Computed values

## SbAsO3 (Pbca)
r2SCAN, on the structure from HSE06+D3, of the electrons alone, at long wavelengths results
r2SCAN refractive index: 2.068
r²SCAN-calculated refractive index anisotropy Δn: 0.208